Calculated properties

Al4InP3Se3 [Pmm2] by DFT (PBEsol) -> electron band mass 0.37 m_e